Ba2Sb3 in P21/c
functional: r2SCAN+rVV10
minimum site-exchange energy of two unlike atoms: 2.11 eV